Fr2CsI3Cl6 [C2/m, monoclinic] | r2SCAN | electron effective mass: 0.96 electron masses
intermetallic Ti2Au [I4/mmm, tetragonal] | LDA | elastic Debye temperature: 305.9 K
ordered YSc0.5In0.5N2 [Cmmm, orthorhombic], P = 7.5 GPa | HSE06 | calculated band gap: 1.9 eV
intermetallic NbRhPtZn [I-4m2, tetragonal] | r2SCAN | phonon-limited resistivity at 300 K: 28 μΩ cm
ordered Al1.5Ga0.5YN3 [P-6m2, hexagonal] | PBEsol | elastic Debye temperature: 539.7 K
GaAlAsSb [P3m1] | PET-OMAD-S (machine-learned potential) | shear modulus (Hill average): 29.87 GPa | Young's modulus (Hill average): 75.96 GPa | elastic constant C11: 97.22 GPa | elastic constant C12: 38.42 GPa | elastic constant C13: 28.10 GPa | elastic constant C33: 115.8 GPa
Cd3SbBr2Cl [Pm, monoclinic] | PBEsol | lattice constant a: 7.381 Å | lattice constant b: 4.674 Å | lattice constant c: 7.521 Å | density: 4.196 g/cm³ | mean distance to the nearest neighbour: 2.624 Å | β of the conventional cell: 93.65 °
BaAuO4 (barium gold oxide) [P-1, triclinic] | LAK (remark: doubtful) | electron effective mass: 1.39 electron masses
NaCeOsH6 (sodium cerium osmium hydride) [F-43m, cubic], P = 8 GPa | PBEsol | magnetic moment: 0.1 μB per atom
BaPdP (barium palladium phosphide) [P-6m2, hexagonal] | PBEsol | bulk modulus: 77 GPa
KC (potassium carbide) [Immm, orthorhombic] | HSE06+BSE | binding energy of the lowest direct exciton: 1.736 eV | energy of the lowest bright exciton: 3.772 eV | refractive index at 589 nm with excitons: 1.751
ordered Cd0.5Zn0.5S [I-42d, tetragonal] | mBEEF | volume: 23 Å³ per atom
intermetallic Hf4Nb4MgIn [Cmmm, orthorhombic] | r2SCAN | density of states within about 0.2 eV of the Fermi level: 0.895 states/eV per atom
BaSb2Bi [C2/m, monoclinic] | PBEsol | density of states within about 0.4 eV of the Fermi level: 0.313 states/eV per atom | highest zone-centre vibration of the computed cell: 154.1 cm⁻¹
ordered Mg0.5Zn0.5O [R-3m, rhombohedral], +0.8% uniaxial strain parallel to [0001] | rigid-ion Morse (force field) | volume: 9 Å³ per atom
SiGe4C [P3m1, trigonal] | HISS | lowest optical phonon at the zone centre (negative if imaginary): 74.22 cm⁻¹